compound  case  method  remark  result
Co diffusion along the Σ13 (510)[001] symmetric tilt grain boundary in fcc Cu  -  RPBE  the same calculation in r2SCAN missed its lab check  migration energy of the substitutional cobalt–copper vacancy complex along [001] 0.72 eV; migration energy of the substitutional cobalt–copper vacancy complex along [1-50] 1.17 eV; activation energy for migration of the Co interstitial or interstitialcy along [001] 0.26 eV; activation energy for migration of the Co interstitial or interstitialcy along [1-50] 1.50 eV
diffusion of Co along the Cu(111)–α-quartz SiO2(0001) coincidence boundary, SiO2 being O-terminated  4:1 supercell match, relative rotation 0°, with the strain (2.8% and 2.8%) applied to SiO2  DFT (r2SCAN)  this method missed its lab check; an idealized interface  migration energy of the substitutional cobalt–copper vacancy complex along [-101] 1.49 eV; migration energy of the substitutional cobalt–copper vacancy complex along [1-21] 1.49 eV; activation energy for migration of the Co interstitial or interstitialcy along [1-21] 0.86 eV